Calculated properties

PdPt3S4 in Fmmm, neutral Pd-on-Pt antisite (site 2 of 2), 24-atom cell, from the pure elements
functional: PET-OMAD-S (machine-learned potential)
formation energy E_f: 0.1 eV

Y2TeSe in R-3m, neutral Te vacancy, 28-atom cell, from the pure elements
functional: DFT-PBEsol
formation energy E_f: 3.5 eV

In2GaP2Sb in P3m1, trigonal, neutral missing P atom (site 4 of 4), pure-element reservoirs, 36-atom supercell
functional: DFT-PBEsol
formation energy E_f: 2.3 eV

SnGeSi14 in P-42m, neutral Sn interstitial, 32-atom cell, from the pure elements
functional: PW91
remark: doubtful: it includes the strain energy of another functional's geometry
formation energy E_f: 4.4 eV

MgScSe2I in I-4m2, tetragonal, neutral missing I atom, pure-element reservoirs, 25-atom supercell
functional: DFT (LDA)
formation energy E_f: 3.3 eV

ordered TaAs0.5P0.5 in P-6m2, hexagonal, neutral missing Ta atom, pure-element reservoirs, 36-atom supercell
functional: PW91
remark: doubtful: it includes the strain energy of another functional's geometry
formation energy E_f: 3.7 eV

TaSTe in I-4m2, neutral Ta vacancy, 24-atom cell, from the pure elements
functional: AM05
remark: doubtful: it includes the strain energy of another functional's geometry
formation energy E_f: 2.5 eV

lanthanum osmium arsenide (LaOs4As12) in Im-3, cubic, neutral missing Os atom, pure-element reservoirs, 34-atom supercell
functional: DFT-PBE
formation energy E_f: 2.4 eV

Li2CdSnGe2 in R3m, neutral Cd vacancy, 24-atom cell, from the pure elements
functional: SevenNet-l3i5 (machine-learned potential)
formation energy E_f: 0.9 eV

ordered Mg0.75Zn0.25O in R-3m, rhombohedral, neutral missing Mg atom (site 1 of 2), pure-element reservoirs, 32-atom supercell
functional: DFT (LDA)
formation energy E_f: 8.8 eV

aluminum indium gallium nitride (Al4In7GaN12) in P3m1, trigonal, neutral missing Al atom (site 1 of 2), pure-element reservoirs, 24-atom supercell
functional: DFT-PBEsol
formation energy E_f: 8.2 eV

lead aluminum sulfide (PbAl2S4) in Cccm, orthorhombic, neutral F interstitial, pure-element reservoirs, 28-atom supercell
functional: DFT-PBE
remark: doubtful: it includes the strain energy of another functional's geometry
formation energy E_f: -1.4 eV